Computed values

HSE06 predicts that Cu$_{Ga}$ in zinc blende GaAs (F$\bar{4}$3m) (net spin moment: 2 μB for charge 0, 1 μB for charge -1) (remark: such barriers missed their lab check, and real ones can be far lower) has a Marcus barrier for hole capture in charge state -1 of 0.05 eV.